{"compound": "Ti6MoSb2", "space_group": "P-62m", "method": "r²SCAN", "net magnetic moment [μB/atom]": 0.0}
{"compound": "FePt2Ag", "space_group": "R-3m", "method": "r²SCAN", "net magnetic moment [μB/atom]": 0.9}
{"compound": "ZrTa2", "space_group": "Fd-3m", "method": "r²SCAN", "net magnetic moment [μB/atom]": 0.3}
{"compound": "Sr2RhF8", "space_group": "C2/m", "method": "r²SCAN", "net magnetic moment [μB/atom]": 0.0}
{"compound": "LiFe2P3O10", "space_group": "P2_1/m", "method": "r2SCAN+U", "net magnetic moment [μB/atom]": 0.0}
{"compound": "LiMn(SO4)F", "space_group": "P-1", "method": "r2SCAN+U", "net magnetic moment [μB/atom]": 0.0}
{"compound": "zirconium(I) chloride", "space_group": "P-3m1", "method": "r2SCAN+rVV10", "net magnetic moment [μB/atom]": 0.1}
{"compound": "Y5Zn2Te2", "space_group": "Cmce", "method": "r2SCAN+rVV10", "net magnetic moment [μB/atom]": 0.1}